[DFT-r2SCAN] VMn5Si2 in R-3m: average QTAIM charge of V = 0.96 e, average QTAIM charge of Mn = -0.03 e, average QTAIM charge of Si = -0.41 e
[r²SCAN+U+rVV10] ordered Zr₀.₅Ti₀.₅Br₂ in Cm: average QTAIM charge of Zr = 1.56 e, average QTAIM charge of Ti = 1.20 e, average QTAIM charge of Br = -0.69 e